First-principles data

When PdBiTeO$_{6}$ (space group P$\bar{3}$1c, no. 163) is calculated with DFT (r2SCAN), the volume is 13.4 Å³ per atom.
We ran HSE06 + spin-orbit coupling on free carriers (electrons) in SnGa$_{2}$MgN$_{4}$ (space group I$\bar{4}$2m, no. 121) and found that its Seebeck coefficient at 300 K (doping 1e+18 per cm³) is -278 μV/K, its Seebeck coefficient at 300 K (doping 1e+19 per cm³) is -109 μV/K and its Seebeck coefficient at 300 K (doping 1e+20 per cm³) is -29 μV/K.
When zirconium dibromide (ZrBr$_{2}$) (space group P$\bar{1}$, no. 2) is calculated with r2SCAN+rVV10 and HSE06, the highest polar longitudinal frequency is 248 cm-1.
We ran DFT (r2SCAN) on HgAg$_{2}$SiSeS$_{3}$ (space group Cm, no. 8) and found that its volume is 23.1 Å³ per atom.
We ran DFT (r2SCAN) on Nb$_{2}$CAs MAX phase and found that its plasma energy is 5.1 eV, its root mean square Fermi speed is 0.66 ×10⁶ m/s, its states of both spins at Fermi level is 0.33 per eV per atom, its electron phonon coupling lambda is 0.44, its transport electron phonon coupling is 0.46 and its phonon energy below which half of the transport coupling lies is 24 meV.
When Hf7TiO16 (space group P1) is calculated with DFT (r2SCAN) (remark: signs depend on the cell's orientation), the piezoelectric stress coefficient (e21) is 2.24 C/m², the piezoelectric stress coefficient (e22) is 2.46 C/m², the piezoelectric stress coefficient (e23) is 3.55 C/m², the piezoelectric stress coefficient (e24) is 0.27 C/m², the piezoelectric stress coefficient (e25) is -0.37 C/m² and the piezoelectric stress coefficient (e26) is 0.14 C/m².
We ran DFT (r2SCAN) on La3CuO2S3 (space group Pnma) and found that its mean on site force constant (La) is 157 N/m, its mean on site force constant (Cu) is 61 N/m, its mean on site force constant (O) is 131 N/m and its mean on site force constant (S) is 98 N/m.
We ran hybrid DFT (HSE06) on cesium magnesium phosphate (CsMgPO$_{4}$) (space group P2$_{1}$/c, no. 14) and found that its electronic permittivity is 2.35, its refractive index is 1.53, its birefringence is 0.003, its reflectance below the gap is 0.044 and its electronic polarisability is 8.85 Å³ per formula unit.
We ran r2SCAN + spin-orbit coupling on positive charge carriers (holes) in Sn$_{2}$ZnCdAs$_{4}$ (space group I$\bar{4}$, no. 82) (remark: The undoped crystal's own electrons and holes change the coefficient by 10 μV/K or more up to 10¹⁸ per cm³ at 300 K, up to 10¹⁹ at 600 K and up to 10²⁰ at 900 K, and the second set's often at heavier doping and lower temperature too. Those values, of which some even have their sign reversed, hang on the gap, and on giving electrons and holes the same relaxation time. r2SCAN usually makes a gap too narrow. HSE06 gives these bands a gap of 0.45 eV) and found that its Seebeck coefficient at 600 K (doping 1e+18 per cm³) is -44 μV/K, its Seebeck coefficient at 600 K (doping 1e+19 per cm³) is 243 μV/K, its Seebeck coefficient at 600 K (doping 1e+20 per cm³) is 188 μV/K and its Seebeck coefficient at 600 K (doping 1e+21 per cm³) is 77 μV/K.
We ran DFT (r2SCAN) on PdAgO$_{2}$ (space group P2/m, no. 10) and found that its static permittivity is 17.9.
When YScIrO6 (space group P-31c) is calculated with DFT (r2SCAN), the rms displacement along one axis at 0 K (Y) is 0.037 Å, the rms displacement along one axis at 0 K (Sc) is 0.043 Å, the rms displacement along one axis at 0 K (Ir) is 0.027 Å and the rms displacement along one axis at 0 K (O) is 0.056 Å.
When europium calcium oxyborate (Ca$_{4}$EuO(BO$_{3}$)$_{3}$) (space group Cm, no. 8) is calculated with r2SCAN and HSE06, the elastic constant (C44) is 29.4 GPa, the elastic constant (C55) is 43.5 GPa, the elastic constant (C66) is 49.1 GPa, the elastic constant (C15) is 0.0 GPa, the elastic constant (C25) is -1.7 GPa and the elastic constant (C35) is 3.3 GPa.